Formula & Symmetry & Functional & ΔE$_f$ [eV per atom] \\
\hline
strontium niobium oxide SrNb$_2$O$_6$ & Amm2, No. 38 & r2SCAN & -3.09 \\